## Sc2Cu2In (No. 127)
DFT (r2SCAN) results
ΔE_f: -0.4 eV per atom

## K2TiCl6 (I4/m)
DFT (r2SCAN) results
ΔE_f: -2.1 eV per atom
experiment: K2TiCl6 (Fm-3m): formation enthalpy -1747 kJ/mol, or -2.012 eV/atom

## ScAlGeH (No. 129)
DFT (r2SCAN) results
ΔE_f: -0.4 eV per atom

## Ba2CaNb3O9 (No. 164)
DFT (r2SCAN) results
ΔE_f: -3.1 eV per atom

## CsPdBr3 (No. 221)
HSE06+D3 results
ΔE_f: -1.0 eV per atom

## Li2CoRhO4 (R-3m)
DFT-PBEsol results
ΔE_f: -1.4 eV per atom

## Ag2ZnGeS4 (Pmn21)
r2SCAN+rVV10 results
ΔE_f: -0.5 eV per atom
experiment: Ag2ZnGeS4 (phase not stated): formation enthalpy -449.2 kJ/mol, or -0.582 eV/atom (298.15 K, from equilibrium with GeS, GeS2 and ZnS, extrapolated from about 500 K, EMF of galvanic cells)

## Mg2Zn3Si4As9 (No. 1), no spin
DFT (r2SCAN) results
ΔE_f: -0.3 eV per atom

## TiGeO4 (I41md)
DFT (r2SCAN) results
ΔE_f: -2.5 eV per atom

## GaSe (No. 12)
r2SCAN+rVV10 results
ΔE_f: -0.7 eV per atom
experiment: GaSe (phase not stated): formation enthalpy -35 kcal/mol, or -0.759 eV/atom (298 K, combustion calorimetry)

## inverse perovskite La3InN
DFT (r2SCAN) results
ΔE_f: -1.0 eV per atom

## Hg3Tl (No. 221)
DFT-PBEsol results
ΔE_f: 0.0 eV per atom

## ordered CsTe0.5Se1.5 (No. 8)
r2SCAN+rVV10 results
ΔE_f: -0.8 eV per atom

## Zr2InN (P63/mmc)
r2SCAN+rVV10 results
ΔE_f: -1.3 eV per atom

## Pd2HgTl (Fm-3m)
DFT-PBEsol results
ΔE_f: -0.2 eV per atom

## CsMnTe2 (No. 119)
DFT (r2SCAN) results
ΔE_f: -0.8 eV per atom

## ZrCl2 (P63/mmc)
HSE06+D3 results
ΔE_f: -1.9 eV per atom
experiment: ZrCl2 (phase not stated): formation enthalpy -120 kcal/mol (single crystal, 298.15 K)

## TlGaNH (No. 156)
HSE06+D3 results
ΔE_f: -0.1 eV per atom

## Ba4SiB9N9F12 (No. 143)
DFT (r2SCAN) results
ΔE_f: -2.6 eV per atom

## ZnGa4 (No. 123)
r2SCAN+rVV10 results
ΔE_f: 0.1 eV per atom

## NaLiRe2N4 (P-3m1)
DFT (r2SCAN) results
ΔE_f: -0.6 eV per atom

## BaGe(BO3)2 (No. 148)
DFT (r2SCAN) results
ΔE_f: -2.6 eV per atom

## ScB2C2 (No. 60)
DFT (r2SCAN) results
ΔE_f: -0.5 eV per atom

## CaSi2H4I2 (No. 12)
rev-vdW-DF2 results
ΔE_f: -0.5 eV per atom